Simulation summary

C at the Σ3(111)[1-10] symmetric tilt CTB of fcc Cu, interstitially segregated, 3.01 solute atoms per square nanometre by DFT (r2SCAN) (remark: the solute's site lies off the boundary plane) → d_min(C-Cu) 1.90 Å, q_Bader(C solute) -1.01 e, change in grain boundary normal expansion with respect to the clean boundary 0.19 Å